{"formula": "CrSe₄Ta₂Te₂", "sg": "Pc", "xc": "r2SCAN+rVV10", "remark": "metallic, and in good metals electrons carry most of the heat", "bulk-to-shear modulus ratio": 1.90, "longitudinal wave speed cL [km s⁻¹]": 2.99, "shear sound velocity [km s⁻¹]": 1.66, "average sound velocity [km s⁻¹]": 1.85, "T_Debye [K]": 192, "minimum lattice thermal conductivity [W m-1 K-1]": 0.43}
{"formula": "Mg₅Pt₆Ti", "sg": "Immm", "xc": "r2SCAN", "remark": "metallic, and in good metals electrons carry most of the heat", "bulk-to-shear modulus ratio": 2.18, "longitudinal wave speed cL [km s⁻¹]": 4.44, "shear sound velocity [km s⁻¹]": 2.37, "average sound velocity [km s⁻¹]": 2.65, "T_Debye [K]": 316, "minimum lattice thermal conductivity [W m-1 K-1]": 0.82}
{"formula": "K2Hg2TeO6", "sg": "C2/m", "xc": "r2SCAN", "theoretical bandgap energy [eV]": 1.02}
{"formula": "VRh2Cu", "sg": "P4/mmm", "xc": "r2SCAN", "enthalpy of formation [eV per atom]": -0.30}
{"formula": "GaPtYZn₂", "sg": "Imm2", "xc": "r2SCAN", "ε″ (interband, 0.5 eV)": 76, "ε″ (interband, 0.75 eV)": 42, "ε″ (interband, 1 eV)": 30, "ε″ (interband, 1.25 eV)": 29, "ε″ (interband, 1.5 eV)": 24, "ε″ (interband, 2 eV)": 12}
{"formula": "Br₅ClCs₂Sn", "sg": "I4mm", "case": "119Sn Mössbauer effect", "xc": "r2SCAN+rVV10", "Sn IS vs. CaSnO₃ or SnO₂ [mm/s]": 0.98, "ΔEQ(Sn) [mm/s]": -0.02, "Vzz at the Sn nucleus [×10²¹ V/m²]": 0.25, "(Vxx − Vyy)/Vzz at the Sn site": 0.00}
{"formula": "Nb₂Pd₉Pt", "sg": "P4/mmm", "xc": "r2SCAN", "width of the hyperbolic frequency range [eV]": 0.00, "average imaginary part of the interband relative permittivity (800–2500 nm)": 52}
{"formula": "AuO₂Sc", "sg": "R3̄m", "xc": "r2SCAN", "ΔE(VB1–VB2) [eV]": 1.37}